{"compound": "bare MgO(100) surface", "system": "ordered monolayer of the sulfonic acid C10H5F17O3S (R-SO3H → RSO3* + H*, R = 1H,1H,2H,2H-perfluorodecyl, H* on a surface anion)", "method": "optB88-vdW on rev-vdW-DF2 geometries", "remark": "not checked against measurements; a small difference, which magnifies errors", "energy change per molecule added on taking the packing density from 2.84 to 3.25 per nm² (negative if energy is released) [eV]": -3.6, "energy change per molecule added on taking the packing density from 3.25 to 3.79 per nm² (negative if energy is released) [eV]": -4.5}
{"compound": "bare monoclinic ZrO2(001)", "system": "ordered monolayer of the alcohol C12H26O (R-OH → RO* + H*, R = dodecyl, H* on a surface anion)", "method": "r2SCAN+rVV10 on rev-vdW-DF2 geometries", "remark": "not checked against measurements; the surface may rebuild to a lower form; a small difference, which magnifies errors; at one density or more, includes a rearrangement of the surface", "energy change per molecule added on taking the packing density from 2.48 to 3.73 per nm² (negative if energy is released) [eV]": -3.2}